Relaxed structures from a DFT study of Sn on Zn's site at the perfect basal screw dislocation in ZnO (P63mc)

They can include metastable forms and reference structures, such as a clean host or a free molecule. Learned potentials proposed many of the starting structures, and made any amorphous part.

The defect in the dipole's cell (O288SnZn287, charge +1), relaxed in r2SCAN:
576
Lattice="16.8602 -15.5683 1.6174 16.7856 15.5684 -1.618 0 0 12.941" pbc="T T T"
Zn 10.487 8.085 -0.66
O 23.571 7.473 -0.643
Zn 23.502 5.528 -0.459
O 12.352 7.473 -0.47
Zn 21.695 8.111 -0.467
O 21.727 10.077 -0.465
Zn 12.361 10.671 -0.483
O 21.681 4.871 -0.356
Zn 12.358 5.496 -0.396
O 17.974 7.469 -0.379
Zn 16.103 8.088 -0.379
O 16.112 10.064 -0.389
Zn 17.98 10.686 -0.377
O 16.099 4.871 -0.299
Zn 17.961 5.495 -0.286
O 17.978 12.66 -0.302
Zn 16.11 13.272 -0.297
O 12.336 2.276 -0.185
Zn 21.652 2.899 -0.169
O 17.954 2.274 -0.123
Zn 16.085 2.899 -0.123
O 16.126 -0.312 0.133
Zn 17.991 0.306 0.127
O 21.745 -0.315 0.189
Zn 12.379 0.318 0.196
O 3.939 2.277 0.208
Zn 30.156 2.879 0.225
O 17.985 -2.909 0.305
Zn 16.117 -2.282 0.301
Zn 23.578 0.325 0.341
O 12.376 -2.92 0.387
Zn 21.728 -2.295 0.396
O 10.535 -0.303 0.413
O 26.292 2.23 0.435
Zn 7.716 2.863 0.459
Zn 23.606 -4.874 0.65
O 23.6 -2.887 0.598
Zn 10.527 -2.26 0.585
O 7.713 4.84 0.584
O 10.514 -5.548 0.668
Zn 26.34 5.523 0.743
O 27.353 -5.499 0.927
Zn 6.802 -4.861 0.967
O 6.799 -2.889 1.008
Zn 27.363 -2.294 1.029
Zn 9.547 5.472 1.003
O 9.543 7.453 0.957
Zn 24.5 8.121 0.979
O 24.526 4.835 1.075
Zn 13.299 8.082 1.148
O 13.305 10.059 1.128
O 29.217 -2.918 1.228
Zn 4.937 -2.276 1.227
O 27.363 -0.32 1.158
Zn 24.518 2.854 1.235
O 13.299 4.871 1.22
O 15.167 7.468 1.238
O 20.777 7.472 1.151
Zn 18.904 8.094 1.242
O 18.921 10.067 1.238
Zn 15.173 10.675 1.232
Zn 20.785 10.695 1.159
Zn 6.785 0.354 1.29
O 9.489 2.245 1.252
O 18.895 4.871 1.334
Zn 15.164 5.492 1.32
Zn 20.747 5.504 1.273
O 15.17 12.652 1.317
Zn 18.917 13.283 1.317
O 4.945 -0.305 1.433
Zn 29.212 0.29 1.412
O 20.735 2.265 1.446
Zn 13.283 2.904 1.435
O 32.969 -0.323 1.479
Zn 1.192 0.305 1.492
O 15.147 2.278 1.495
Zn 18.872 2.899 1.502
O 18.931 -0.319 1.749
Zn 15.184 0.31 1.749
O 15.211 -13.309 1.754
Zn 18.942 -12.667 1.754
O 13.323 -0.313 1.817
Zn 20.789 0.309 1.802
O 29.157 2.255 1.814
Zn 4.882 2.909 1.828
O 18.946 -10.694 1.918
Zn 15.234 -10.078 1.938
O 15.181 -2.909 1.918
Zn 18.92 -2.292 1.922
O 13.356 -10.719 2.04
Zn 20.813 -10.068 2.001
O 15.187 -8.108 2.003
Zn 18.937 -7.479 2.005
O 18.931 -5.503 2
Zn 15.189 -4.879 2.006
O 20.789 -2.91 2.012
Zn 13.315 -2.28 2
O 24.612 -0.289 1.977
Zn 9.548 0.338 2.022
O 20.803 -8.093 2.098
Zn 13.333 -7.467 2.103
O 13.318 -5.504 2.105
Zn 20.799 -4.889 2.083
O 6.714 2.251 2.053
Zn 27.315 2.868 2.065
O 9.578 -2.902 2.203
Zn 24.556 -2.273 2.208
Zn 6.761 5.466 2.206
O 9.569 -8.098 2.284
Zn 24.549 -7.49 2.289
O 24.552 -5.507 2.262
Zn 9.592 -4.87 2.292
O 27.34 4.832 2.265
O 7.735 -5.486 2.593
Zn 26.406 -4.89 2.551
O 26.389 -2.907 2.625
Zn 7.747 -2.251 2.635
O 10.502 4.857 2.622
O 23.576 7.443 2.58
Zn 10.49 8.071 2.572
Zn 23.568 5.472 2.709
Zn 12.362 10.665 2.748
O 3.999 -2.901 2.841
Zn 30.165 -2.304 2.85
Zn 26.368 0.299 2.802
O 23.519 2.239 2.849
Zn 12.359 5.488 2.838
O 12.355 7.464 2.764
Zn 21.714 8.095 2.77
O 16.115 10.061 2.846
O 21.728 10.067 2.774
O 7.793 -0.281 2.865
Zn 10.483 2.896 2.871
O 16.1 4.871 2.939
O 21.711 4.87 2.877
O 17.975 7.468 2.859
Zn 16.104 8.085 2.857
Zn 17.982 10.685 2.858
O 17.983 12.659 2.933
Zn 16.115 13.272 2.933
O 30.166 -0.329 3.015
Zn 17.963 5.495 2.955
O 2.137 -0.313 3.105
Zn 3.999 0.329 3.058
Zn 32.032 0.292 3.101
O 12.337 2.276 3.052
O 17.948 2.272 3.121
Zn 16.082 2.899 3.116
Zn 21.678 2.898 3.054
O 18.009 -13.298 3.373
Zn 16.151 -12.681 3.376
O 16.122 -0.315 3.369
O 21.749 -0.319 3.421
Zn 12.379 0.317 3.432
Zn 17.987 0.305 3.364
O 3.941 2.278 3.445
Zn 30.122 2.877 3.435
O 16.152 -10.71 3.549
Zn 18.019 -10.074 3.538
O 17.982 -2.911 3.54
Zn 16.115 -2.285 3.536
O 21.753 -10.688 3.617
O 17.996 -8.1 3.623
Zn 16.132 -7.48 3.622
O 16.122 -5.508 3.624
Zn 17.991 -4.885 3.617
O 12.382 -2.909 3.623
Zn 21.73 -2.297 3.626
O 10.535 -0.304 3.649
Zn 23.589 0.324 3.552
O 26.296 2.212 3.646
Zn 12.414 -10.082 3.655
O 12.379 -8.114 3.706
Zn 21.751 -7.485 3.714
O 21.746 -5.504 3.7
Zn 12.389 -4.874 3.726
Zn 7.716 2.867 3.697
O 23.598 -2.895 3.826
Zn 10.527 -2.264 3.82
O 7.713 4.846 3.824
O 23.608 -8.121 3.906
Zn 10.527 -7.466 3.912
O 10.524 -5.502 3.919
Zn 23.606 -4.879 3.876
Zn 26.371 5.468 3.871
O 27.358 -5.516 4.159
Zn 6.796 -4.85 4.216
O 6.796 -2.878 4.249
Zn 27.362 -2.303 4.238
Zn 9.549 5.475 4.242
O 9.547 7.458 4.198
Zn 24.513 8.091 4.196
O 24.545 4.825 4.314
O 27.374 -0.333 4.384
Zn 24.526 2.844 4.434
O 20.779 7.467 4.386
Zn 13.299 8.075 4.381
O 13.309 10.052 4.361
Zn 20.785 10.691 4.393
O 29.217 -2.926 4.464
Zn 4.933 -2.273 4.463
Zn 6.786 0.354 4.524
O 9.489 2.247 4.489
O 13.296 4.873 4.459
Zn 20.77 5.497 4.498
O 15.167 7.466 4.474
Zn 18.909 8.092 4.476
O 18.92 10.065 4.476
Zn 15.177 10.674 4.465
Zn 29.22 0.28 4.64
O 18.911 4.871 4.568
Zn 15.161 5.491 4.555
O 15.18 12.649 4.55
Zn 18.916 13.284 4.554
O 4.944 -0.302 4.67
O 32.978 -0.323 4.712
Zn 1.2 0.307 4.726
O 15.145 2.279 4.734
O 20.748 2.267 4.675
Zn 13.281 2.904 4.673
Zn 18.884 2.898 4.735
O 15.194 -13.307 4.985
Zn 18.945 -12.666 4.991
O 18.934 -0.319 4.983
Zn 15.184 0.311 4.986
Zn 20.792 0.309 5.029
O 13.323 -0.309 5.055
O 29.159 2.242 5.051
Zn 4.883 2.913 5.065
O 18.953 -10.694 5.154
Zn 15.216 -10.083 5.161
Zn 20.818 -10.068 5.236
O 15.19 -8.111 5.238
Zn 18.938 -7.479 5.239
O 18.929 -5.504 5.235
Zn 15.19 -4.882 5.242
O 15.182 -2.911 5.156
O 20.788 -2.913 5.243
Zn 13.318 -2.275 5.238
Zn 18.919 -2.293 5.155
O 24.613 -0.296 5.205
Zn 27.313 2.858 5.247
O 13.35 -10.723 5.257
O 20.805 -8.093 5.333
Zn 13.329 -7.483 5.325
O 13.323 -5.515 5.341
Zn 20.798 -4.892 5.316
Zn 9.55 0.338 5.258
O 6.713 2.252 5.288
O 9.574 -2.891 5.443
Zn 24.555 -2.28 5.429
Zn 6.763 5.476 5.447
O 9.58 -8.129 5.515
Zn 24.548 -7.501 5.521
O 24.547 -5.518 5.491
Zn 9.584 -4.859 5.535
O 27.346 4.819 5.463
O 7.736 -5.506 5.828
Zn 26.402 -4.912 5.774
O 26.383 -2.929 5.837
O 23.579 7.435 5.812
Zn 10.486 8.092 5.814
Zn 7.745 -2.241 5.873
O 10.502 4.861 5.86
Zn 23.581 5.463 5.918
Zn 26.373 0.302 5.991
O 12.351 7.476 6.003
Zn 21.718 8.092 6.001
O 21.73 10.065 6.01
Zn 12.375 10.649 5.984
O 3.997 -2.903 6.078
Zn 30.178 -2.307 6.074
O 7.793 -0.273 6.102
O 23.536 2.244 6.085
Zn 10.482 2.9 6.109
O 21.725 4.869 6.118
Zn 12.356 5.498 6.076
O 17.974 7.467 6.092
Zn 16.103 8.087 6.092
O 16.113 10.062 6.085
Zn 17.98 10.686 6.093
O 30.183 -0.332 6.245
O 16.098 4.869 6.172
Zn 17.958 5.494 6.178
O 17.979 12.66 6.17
Zn 16.112 13.273 6.171
O 2.135 -0.312 6.344
Zn 3.998 0.332 6.294
Zn 32.046 0.294 6.331
O 12.335 2.277 6.29
Zn 21.688 2.895 6.282
O 17.955 2.27 6.353
Zn 16.088 2.898 6.351
O 18.004 -13.296 6.606
Zn 16.143 -12.682 6.601
O 16.125 -0.315 6.605
Zn 17.99 0.303 6.599
O 21.751 -0.322 6.653
Zn 12.379 0.319 6.67
O 3.938 2.282 6.68
Zn 30.124 2.872 6.656
O 16.154 -10.71 6.771
Zn 18.02 -10.073 6.769
O 17.986 -2.91 6.776
Zn 16.117 -2.285 6.771
Zn 23.586 0.323 6.763
O 21.755 -10.683 6.855
Zn 12.416 -10.087 6.864
O 12.383 -8.118 6.944
O 17.999 -8.1 6.858
Zn 16.134 -7.48 6.852
O 16.124 -5.508 6.861
O 21.741 -5.506 6.937
Zn 17.993 -4.885 6.853
O 12.382 -2.91 6.857
Zn 21.723 -2.3 6.855
O 10.535 -0.303 6.887
O 26.311 2.206 6.888
Zn 7.715 2.868 6.932
Zn 21.748 -7.487 6.951
Zn 12.389 -4.875 6.953
O 23.59 -2.91 7.043
Zn 26.353 5.496 6.99
Zn 10.53 -7.468 7.119
Zn 23.603 -4.897 7.103
Zn 10.527 -2.263 7.059
O 7.715 4.847 7.059
O 23.611 -8.108 7.15
O 10.526 -5.504 7.155
O 27.351 -5.486 7.408
Zn 6.798 -4.851 7.442
Zn 27.394 -2.374 7.416
O 9.544 7.468 7.433
Zn 24.509 8.112 7.411
O 6.796 -2.88 7.484
O 27.416 -0.386 7.533
Zn 9.547 5.484 7.477
O 24.571 4.836 7.577
O 20.777 7.466 7.619
Zn 13.298 8.083 7.623
O 13.306 10.061 7.61
Zn 20.784 10.698 7.623
O 29.242 -2.94 7.693
Zn 4.933 -2.271 7.696
O 9.488 2.248 7.725
Zn 24.534 2.843 7.666
O 13.297 4.877 7.693
Zn 20.737 5.497 7.709
O 15.166 7.469 7.71
Zn 18.904 8.094 7.708
O 18.921 10.067 7.71
Zn 15.176 10.678 7.703
Zn 6.785 0.355 7.76
O 18.892 4.864 7.797
Zn 15.163 5.493 7.79
O 15.17 12.655 7.788
Zn 18.915 13.286 7.789
O 4.943 -0.301 7.904
Zn 29.24 0.283 7.857
O 20.761 2.26 7.905
Zn 13.283 2.909 7.908
O 32.97 -0.321 7.956
Zn 1.194 0.307 7.964
O 15.146 2.278 7.967
Zn 18.892 2.891 7.967
O 15.196 -13.307 8.221
Zn 18.94 -12.665 8.224
O 18.938 -0.319 8.219
Zn 15.184 0.311 8.22
O 13.324 -0.313 8.291
Zn 20.797 0.301 8.264
O 29.159 2.246 8.293
Zn 4.882 2.914 8.3
O 18.946 -10.693 8.39
Zn 15.236 -10.081 8.382
O 15.182 -2.909 8.391
Zn 18.922 -2.293 8.392
O 24.589 -0.333 8.436
O 13.366 -10.728 8.469
Zn 20.813 -10.067 8.473
O 15.194 -8.11 8.473
Zn 13.341 -7.466 8.543
Zn 18.936 -7.477 8.475
O 18.932 -5.501 8.472
Zn 15.192 -4.878 8.478
O 20.796 -2.907 8.484
Zn 13.316 -2.28 8.475
Zn 9.548 0.34 8.493
O 6.712 2.252 8.523
Zn 27.325 2.82 8.454
O 20.803 -8.093 8.571
O 13.322 -5.504 8.574
Zn 20.8 -4.888 8.554
O 27.402 4.902 8.605
O 9.575 -8.117 8.739
O 24.56 -5.476 8.736
O 9.577 -2.9 8.682
Zn 24.508 -2.342 8.661
Zn 6.761 5.48 8.678
Zn 24.553 -7.47 8.762
Zn 9.592 -4.867 8.773
Zn 26.411 -4.848 9.024
O 23.572 7.47 9.034
Zn 10.485 8.102 9.047
O 7.738 -5.494 9.062
O 26.403 -2.824 9.093
Zn 7.746 -2.248 9.109
Zn 26.384 -0.132 9.145
O 10.503 4.862 9.092
Zn 23.461 5.517 9.066
O 12.347 7.478 9.238
Zn 21.696 8.114 9.233
O 21.727 10.079 9.245
Zn 12.362 10.682 9.222
O 3.997 -2.899 9.312
Zn 30.169 -2.302 9.313
O 7.792 -0.279 9.337
O 23.577 2.241 9.34
Zn 10.483 2.901 9.342
O 21.675 4.851 9.336
Zn 12.356 5.5 9.311
O 17.974 7.467 9.326
Zn 16.104 8.088 9.327
O 16.113 10.064 9.32
Zn 17.98 10.687 9.328
O 16.098 4.87 9.408
Zn 17.959 5.493 9.416
O 17.977 12.662 9.404
Zn 16.11 13.276 9.407
O 30.153 -0.324 9.489
Zn 3.997 0.33 9.529
O 12.335 2.278 9.522
Zn 21.697 2.875 9.516
O 2.134 -0.311 9.579
Zn 32.028 0.295 9.571
O 17.955 2.272 9.584
Zn 16.088 2.899 9.584
O 18.001 -13.295 9.841
Zn 16.141 -12.679 9.836
O 16.127 -0.313 9.839
Zn 17.992 0.305 9.833
O 21.761 -0.313 9.891
Zn 12.379 0.32 9.904
O 3.938 2.28 9.914
Zn 30.125 2.889 9.901
O 16.141 -10.706 10.012
Zn 18.013 -10.073 10.006
O 17.987 -2.909 10.012
Zn 16.119 -2.283 10.006
Zn 23.604 0.315 10.027
O 21.754 -10.682 10.09
Zn 12.52 -10.041 10.072
O 17.997 -8.1 10.094
Zn 16.134 -7.479 10.09
O 16.124 -5.507 10.097
Zn 17.994 -4.883 10.089
O 12.376 -2.92 10.093
Zn 21.725 -2.292 10.102
O 10.535 -0.301 10.121
O 12.402 -8.094 10.178
Zn 21.748 -7.483 10.186
O 21.746 -5.501 10.173
Zn 12.381 -4.885 10.19
Zn 7.715 2.87 10.165
O 26.327 3.028 10.228
Zn 10.539 -7.502 10.337
O 23.598 -2.893 10.313
Zn 10.527 -2.258 10.292
O 7.714 4.848 10.291
Sn 26.354 5.181 10.302
O 23.612 -8.104 10.378
O 10.518 -5.548 10.4
Zn 23.603 -4.883 10.361
O 27.35 -5.476 10.634
Zn 6.802 -4.86 10.683
O 6.799 -2.889 10.723
Zn 9.548 5.481 10.709
O 9.545 7.464 10.663
Zn 24.485 8.069 10.665
Zn 27.374 -2.283 10.753
O 27.317 -0.223 10.819
O 24.415 4.927 10.778
O 13.302 10.069 10.834
O 29.214 -2.897 10.934
Zn 4.936 -2.274 10.932
O 13.298 4.876 10.926
O 15.164 7.471 10.944
O 20.78 7.469 10.852
Zn 13.296 8.089 10.854
Zn 18.904 8.092 10.945
O 18.919 10.065 10.944
Zn 15.173 10.68 10.938
Zn 20.779 10.703 10.862
Zn 6.785 0.356 10.993
O 9.488 2.249 10.958
Zn 24.43 2.859 10.982
O 18.896 4.869 11.035
Zn 15.162 5.495 11.025
Zn 20.748 5.499 10.96
O 15.168 12.657 11.022
Zn 18.913 13.287 11.024
O 4.944 -0.304 11.138
Zn 29.216 0.302 11.103
O 20.756 2.268 11.138
Zn 13.283 2.908 11.141
O 32.965 -0.318 11.186
Zn 1.191 0.308 11.198
O 15.146 2.277 11.201
Zn 18.886 2.897 11.2
O 15.19 -13.301 11.456
Zn 18.941 -12.665 11.458
O 13.323 -0.317 11.524
O 18.939 -0.316 11.453
Zn 15.183 0.31 11.454
Zn 20.798 0.31 11.501
O 29.182 2.265 11.535
Zn 4.881 2.911 11.534
O 18.944 -10.692 11.625
Zn 15.229 -10.081 11.632
O 15.182 -2.906 11.625
Zn 18.921 -2.29 11.629
O 13.334 -10.708 11.727
Zn 20.812 -10.066 11.708
O 15.193 -8.111 11.71
Zn 18.936 -7.478 11.711
O 18.931 -5.503 11.707
Zn 15.194 -4.874 11.713
O 20.792 -2.908 11.72
Zn 13.314 -2.284 11.708
O 24.605 -0.273 11.695
Zn 9.548 0.343 11.728
O 20.803 -8.091 11.805
Zn 13.347 -7.455 11.794
O 13.323 -5.497 11.81
Zn 20.799 -4.888 11.79
O 6.713 2.252 11.756
O 9.575 -2.901 11.912
Zn 24.546 -2.267 11.921
Zn 27.401 2.861 11.918
Zn 6.76 5.471 11.913
O 9.578 -8.325 11.964
Zn 24.55 -7.483 11.998
O 24.555 -5.496 11.974
Zn 9.586 -4.861 12.002
O 27.365 4.932 12.021
O 7.749 -5.541 12.294
Zn 26.405 -4.871 12.262
O 26.392 -2.875 12.335
Zn 7.746 -2.24 12.342
O 10.504 4.86 12.325
O 3.995 -2.895 12.547
Zn 26.338 0.295 12.538
Zn 30.168 -2.294 12.562
O 7.793 -0.275 12.571
O 23.506 2.254 12.586
Zn 10.484 2.899 12.576
O 30.148 -0.317 12.717
O 2.133 -0.31 12.812
Zn 3.997 0.327 12.763
Zn 32.026 0.289 12.807
O 18.004 -13.294 13.075
Zn 16.145 -12.681 13.072
Zn 18.013 -10.075 13.243
O 16.14 -10.707 13.251
O 21.752 -10.685 13.324
O 17.996 -8.101 13.329
Zn 16.134 -7.478 13.329
O 16.123 -5.507 13.331
Zn 17.993 -4.883 13.324
Zn 12.515 -10.037 13.374
O 12.387 -8.09 13.408
Zn 21.75 -7.482 13.422
O 21.748 -5.5 13.407
Zn 12.378 -4.886 13.428
O 23.609 -8.115 13.613
Zn 10.526 -7.506 13.614
